First-principles data

compound	case	functional	remark	result
borophosphosilicate glass (Si₂₈B₆P₄O₇₅, B:P:Si = 3:2:14)	reaction P=O + H2O → P(OH)-OH of one molecule with one P=O bond, at one 1.45 Å bond picked as typical, with the attacked P bonded to O at 1.45, O at 1.57, O at 1.57 and O at 1.58 Å, and the double bond's O to P at 1.45 Å, the 1st of 2 such	r²SCAN+rVV10	this method missed its lab check on reaction energies; the glass is a bond-switching model	net reaction energy E_rxn (reference: molecule in vacuum and empty glass matrix, negative values favorable) -0.07 eV
breaking of the I–Si bond of surface-bound SiI, giving I* and Si*, on Mo(110) predosed to 16.9 Si per nm²	supercell area of 1.12 nm²	optB88-vdW//rev-vdW-DF2	not checked against measurements; the surface itself rearranges	ΔE of reaction with adsorbates at infinite separation 0.13 eV
clean Ru(0001) surface	reaction HfCl4 → HfCl3* + Cl* at a full inhibitor layer of 1,2,4-triazole (bound by triazole → C2H3N3*; 3.8 per nm²), less one molecule per cell,, surface cell area 1.57 nm²	rev-vdW-DF2//r²SCAN+rVV10	not checked against measurements; the inhibitors move aside, over an unknown barrier	reaction energy with the products still adsorbed, referenced to the separated reactants -2.66 eV
hydroxylated wurtzite ZnO(0001) with 5.6 bridging OH/nm²	reaction OH* + EtSH → SEt* + H2O (surface group's replacement), 1.08 nm² supercell	RPBE//r²SCAN+rVV10	not checked against measurements; the polar slab has an unscreened field; the product isn't quite the equation's	energy of reaction between isolated reactants and isolated products -0.30 eV; ΔE_rxn from the separated reactants to the adsorbed products, prior to desorption -0.90 eV; desorption energy of the gas-phase product 0.60 eV
otherwise H-terminated Si(001)-(2×1)	reaction Cl* + H* → HCl(g) (recombinative desorption; both atoms leave one Si atom) with both atoms from the first of two neighbouring top atoms that aren't dimerised (SiH-Cl and SiH-H), 2.36 nm² supercell	ωB97M-V//r²SCAN+rVV10 with a CCSD(T) cluster correction	not checked against measurements	overall reaction energy, products separated 2.57 eV; reaction energy to the adsorbed products, before desorption 2.37 eV; desorption energy of the gas-phase product 0.20 eV
CH₃C(O)CHC(CH₂)O* + O* -> CH₂C(O)CHC(CH₂)O* + OH* on Rh (211)	-	optB88-vdW//rev-vdW-DF2	not checked against measurements	ΔE of reaction with adsorbates at infinite separation -0.33 eV
Cu₂O(100) with 5.6 bridging OH/nm² (model of native copper oxide)	reaction Hf(OiPr)4 → Hf(OiPr)3* + OiPr* (with further changes of bonds; Hf(OiPr)4 = tetraisopropoxohafnium), surface cell area 1.43 nm²	r²SCAN+rVV10	not checked against measurements; other bonds change too	adsorbed-product state energy with respect to the isolated reactants (with annealing of the surface) -1.67 eV
COH(ads) → OH(ads) + C(ads) on mixed-terminated (Al/Co) CoAl(110)	-	RPBE//rev-vdW-DF2	not checked against measurements	ΔE of reaction with adsorbates at infinite separation 0.13 eV
TaN(101̄1) surface reaction H₂O* → OH* + H* (ε phase, N-terminated slab)	-	optB88-vdW//rev-vdW-DF2	not checked against measurements	ΔE of reaction with adsorbates at infinite separation -1.86 eV
clean W(110) surface	reaction Hf(MeCp)2Me(OMe) → Hf(MeCp)2(OMe)* + Me* (Hf(MeCp)2Me(OMe) = methoxo(methyl)bis(methylcyclopentadienyl)hafnium) at a full inhibitor layer of ethanol (bound by EtOH → C2H5O* + ½ H2; 6.7 per nm²), less one molecule per cell,, surface cell area 1.48 nm²	rev-vdW-DF2//r²SCAN+rVV10	not checked against measurements; a product has no bond to the surface, and might desorb; the reference layer relaxed to a lower form	reaction energy with the products still adsorbed, referenced to the separated reactants 0.39 eV
SiClCH₂CHCH₂* → CH₂CHCH₂* + SiCl* on Si-terminated PtSi(011) (lattice parameters b < a < c)	-	r²SCAN+rVV10//rev-vdW-DF2	not checked against measurements	ΔE of reaction with adsorbates at infinite separation 0.30 eV
the reaction TiNI3* → TiI3* + N* on N/Ti-terminated TiN(100)	-	rev-vdW-DF2	this method puts whole depositions too far uphill	ΔE of reaction with adsorbates at infinite separation 2.48 eV